Computed values

| formula | space group | theory | formation energy per atom [eV atom⁻¹] |
|---|---|---|---|
| PbMgSe2 | P4/mmm | MS-B86bl | -0.75 |